Computed values

PET-OMat-S (machine-learned potential) predicts that tetragonal CrPt (space group P4/mmm) (uniaxial strain ε = -1% along [001]) has an energy relative to the unstrained cell of 0.626 meV/atom and a uniaxial stress, positive in tension of -1.386 GPa.